DFT-LDA gives a neutral Hf vacancy defect in Hf1 Mn1 O3 (R3c) (40-atom cell) a M$_{tot}$ per cell of 0.000 μ_B and a highest spin moment of any atom of 3.852 μ_B.
DFT (r2SCAN) gives In substituting for Si in ordered NiGe$_{0.5}$Si$_{0.5}$ (P2$_{1}$/m) (1 in 8) a density of electronic states g(E) within roughly 0.4 eV on either side of the Fermi level of 0.284 states/eV per atom.
PET-OMat-S (machine-learned potential) predicts that the (10-10) surface of LaY (R-3m) (7.4 Å film) has a surface energy γ of 0.80 J/m^2.
PET-MAD-S 1.6 (machine-learned potential) gives ordered MgGe$_{0.5}$Sn$_{0.25}$Si$_{0.25}$N$_{2}$ (P1) a modulus of rigidity (Hill average) of 88.06 GPa, an E$_{Hill}$ of 221.5 GPa, a frequency of the highest optical mode at Γ in the computed cell of 825.4 cm-1 and a mixing energy relative to Mg$_{2}$GeSiN$_{4}$ and Mg$_{2}$GeSnN$_{4}$ in the Pc structure of 18.95 meV per atom.
PW91 gives the Al1 Br4 Li1 (100) surface (Cmmm) (8.4 Å film) (remark: doubtful: it includes the strain energy of another functional's geometry) a surface energy γ of 0.26 J/m^2.
SevenNet-l3i5+D3(BJ) (machine-learned potential) gives ordered In$_{0.5}$Ga$_{0.5}$AlO$_{3}$ (R3) a transverse sound velocity v$_{t}$ of the polycrystalline aggregate of 4.161 km/s and a θ$_{D}$ from elastic constants of 643.6 K.
PET-OMat-S (machine-learned potential) predicts that Ge2 Pd3 Pt3 Si1 (Pm) has a modulus of rigidity (Hill average) of 38.61 GPa, an E$_{Hill}$ of 107.3 GPa, a frequency of the highest optical mode at Γ in the computed cell of 371.4 cm-1, a mixing energy relative to PdPtGe and PdPtSi in the P1 structure of 3.808 meV per atom, a ν$_{H}$ of 0.389 and a polycrystalline longitudinal sound velocity of 4.066 km/s.
DFT-LDA predicts that a film, in (001) orientation, of Br2 Ca1 (about 11 Å thick) has a theoretical minimum vertical band gap of 3.995 eV.
r2SCAN+SOC predicts that the Ca1 Ga1 Pt1 (010) surface (Pnma) (6.6 Å film) (remark: doubtful: it includes the strain energy of another functional's geometry) has a surface energy γ of 1.08 J/m^2.
MACE-MPA-0 (machine-learned potential) predicts that Ga1 Li1 O2 (P4$_{1}$2$_{1}$2) has a formation energy per atom of -2.15 eV/atom.
DFT (r2SCAN) gives W substituting for Ti in ordered Zr$_{0.5}$Ti$_{0.5}$N (R$\bar{3}$m) (1 in 7) a unit-cell parameter a of 3.139 Å, a unit cell dimension c of 15.24 Å, an avg. dopant–NN distance (6 neighbors) of 2.209 Å and a relative variation of the volume per atom of 0.169 %.
optB88-vdW gives S substituting for F (next to 3 Ca, 6 F and 1 Pb) in Ca3 F8 Pb1 (Cmmm) (1 in 16) a M$_{tot}$ per cell of 1 μ_B and a highest spin moment of any atom of 0.579 μ_B.
BLYP gives the (001) surface of Li2Pt3B (P4332) (10.1 Å film) a density of electronic states g(E) within roughly 0.2 eV on either side of the Fermi level of 0.255 states/eV per atom.
DFT (PBEsol) predicts that the Ir1 La1 P1 (110) surface (I4$_{1}$md) (4.4 Å film) has a vacuum work function of 2.95 eV.
DFT-LDA predicts that Ge4SnSiN8 (P1) has a m$_{e}$* of 0.21 m_e.
HSE06@PBE predicts that a film, in (001) orientation, of Mg1 O1 (about 8 Å thick) has an ionisation energy of 6.51 eV.